Calculated properties

According to PBEsol, the band of the antisymmetric N-H stretch of NH2 bonded to Si (2 modes per cell) at the reacting site after the step N-H* + HfCl4 → N-HfCl3* + HCl on 2×1-reconstructed (100) face of silicon with each row consisting of identically oriented NH2–Si–Si–H dimers (A_cell = 1.2 nm²) (remark: not checked against measurements; the product may have lower forms; rough, from few k-points) has an absolute IR intensity A per cell (E ∥ surface, both directions summed) of 110 km/mol.

According to PBEsol, the band of the antisymmetric N-C stretch of CH3 bonded to N (mixed with the rock of CH3 bonded to N; bend of OH bonded to Si; the lower in wavenumber of 2 such; one mode per cell) at the reacting site before the step O-Hf(C5H5)(NMe2)2* → O-HfH(C5H5)(NMe2)* + MeN=CH2 (earlier: HfCp(NMe2)3 binds at O-H and loses NMe2 as HNMe2) on alpha-cristobalite SiO2 (101) surface carrying 4.9 × 10¹⁴ single silanols/cm² (A_cell = 1.6 nm²) (remark: not checked against measurements; rough, from few k-points) has an absolute IR intensity A per cell (E ∥ surface, both directions summed) of 21 km/mol.